Simulation summary

[transition-state theory on HSE06-D3(BJ)//r2SCAN+rVV10] Si(001)-(2×1) with all other surface sites capped by Br, reaction SiHCl3(g) → SiHCl2* + Cl* (dissociative adsorption) at the two atoms of one dimer (bare Si and bare Si), 2.36 nm² cell (remark: r2SCAN+rVV10 missed its lab check on barriers): log10(rate/s⁻¹) per free site from the gas at 1 Torr, 400 °C = 4.0, log10(rate/s⁻¹) per free site from the gas at 1 Torr, 600 °C = 3.4, log10(rate/s⁻¹) per free site from the gas at 1 Torr, 800 °C = 3.0, log10(rate/s⁻¹) per free site from the gas at 1 Torr, 1000 °C = 2.8, log10 k (s⁻¹) for barrier crossing from the adsorbed state, 400 °C = 10.0, log10 k (s⁻¹) for barrier crossing from the adsorbed state, 600 °C = 10.5
[transition-state theory on r2SCAN+rVV10] amorphous SiO2 with a surface F coverage of 4.1 nm⁻², etch step (*O)SiF3 + COF2(g) → *OCOF + SiF4(g) (COF2 breaking the last Si-O back bond; once the site has reacted with 1 HF), at the Si that starts bonded to F at 1.56, F at 1.57, F at 1.57 and O at 1.61 Å, whose 1.61 Å bond breaks, 1.45 nm² cell (remark: this method missed its lab check on barriers; one patch of a glass that a learned potential made; one site of one small amorphous model; the surface is metastable, as it has a lower form): log10(r/s⁻¹) for barrier crossing per vacant site from the gas at 1 Torr and 25 °C = -16.3, log10(r/s⁻¹) for barrier crossing per vacant site from the gas at 1 Torr and 250 °C = -9.3, log10(r/s⁻¹) for barrier crossing per vacant site from the gas at 1 Torr and 600 °C = -5.4, log₁₀ of the surface reaction rate constant k (s⁻¹) from the adsorbed state at 25 °C = -10.0, log₁₀ of the surface reaction rate constant k (s⁻¹) from the adsorbed state at 250 °C = -1.4, log₁₀ of the surface reaction rate constant k (s⁻¹) from the adsorbed state at 600 °C = 3.2
[transition-state theory on ωB97M-V//r2SCAN+rVV10 with a CCSD(T) cluster correction] Si(001)-(2×1):H, reaction SnH4(g) + H* → SnH3* + H2(g) (exchange with a surface group; the two bonds swap partners) at a surface Ge atom next to Ge, 2.36 nm² cell (remark: not checked against measurements): log10(rate/s⁻¹) per free site from the gas at 1 Torr, 400 °C = -11.6, log10(rate/s⁻¹) per free site from the gas at 1 Torr, 600 °C = -8.2, log10(rate/s⁻¹) per free site from the gas at 1 Torr, 800 °C = -6.0, log10(rate/s⁻¹) per free site from the gas at 1 Torr, 1000 °C = -4.4, log10 k (s⁻¹) for barrier crossing from the adsorbed state, 400 °C = -4.0, log10 k (s⁻¹) for barrier crossing from the adsorbed state, 600 °C = -0.3